crystal  space group  functional  result
trigonal NaBiMnCl6  P-31c  r2SCAN+U+rVV10 shifted to the HSE06 gap  photon energy hν at the 1 per micron onset of direct absorption 4.70 eV; computed onset energy in excess of the band gap Eg 0.01 eV; photon energy hν at the 10 per micron onset of direct absorption 4.98 eV; direct contribution to the absorption coefficient at 589 nm 0.00 per μm; ideal PCE at 0.5 μm absorber thickness (direct transitions only) 0.0 %
orthorhombic Ba3Sr3Mo2N8  P212121  r2SCAN  V/N 19.7 Å³ per atom